Neutral O$_{i}$ in Pt$_5$Ag$_7$ [Pm, #6] (36-site supercell) was studied in HSE12s, where its density of states within about 0.4 eV of the Fermi level equals 0.323 states/eV per atom.
an ordered MgS$_{0.8}$Se$_{0.2}$(100) slab [I4/mmm, #139] (film 5.6 angstroms in thickness) was studied in HSE06 hybrid DFT, where its ionization energy equals 4.49 eV.
Lu$_{Y}$ (17-fold site) in YSi$_3$ [I4/mmm, #139] (site fraction 1/8) was studied in HSE06 hybrid DFT, where its density of states within about 0.4 eV of the Fermi level equals 0.298 states/eV per atom.
Neutral C$_{i}$ in La$_3$N$_2$S [P$\bar{3}$m1, #164] (24-site supercell) was studied in AM05, where its density of states within about 0.4 eV of the Fermi level equals 0.229 states/eV per atom.
Si$_7$C [I$\bar{4}$2m, #121] was studied in Tersoff (force field), where its volume equals 16.9 Å³/atom.
Within r2SCAN meta-GGA, a Pt$_3$Ni$_4$(11$\bar{2}$0) slab [R$\bar{3}$m, #166] (film 5.3 angstroms in thickness) is found to have a surface energy of 2.12 J/m2.
Cu$_{Zn}$ in ZnCrPO$_5$ [P$\bar{1}$, #2] (site fraction 1/4) was studied in HSE06 hybrid DFT, where its theoretical widest gap near the Fermi level equals 2.496 eV, its theoretical gap between filled and empty levels equals 2.496 eV, its net spin moment of the cell equals 1 μB and its largest spin moment on one atom equals 2.533 μB.
Within DFT (PBEsol), Cr substituting for Al in CuAlTe2 [I-42d] (1 in 8) is found to have a net spin moment of the cell of 3 μB and a largest spin moment on one atom of 3.040 μB.